Calculated properties

When a free-standing (100) film of 4 cation layers cut from polar orthorhombic (Pca21) HfO2 (polar axis c, bare) is calculated with one-shot HSE06 on r2SCAN+rVV10 orbitals and geometries (remark: not checked against measurements), the surface energy γ (mean of both faces) is 1.5 J/m^2, the energy above the bulk monoclinic (P21/c) polymorph is 657.7 meV per cation and the relative energy of the parent bulk polymorph, referenced to bulk monoclinic P21/c is 71.9 meV per cation.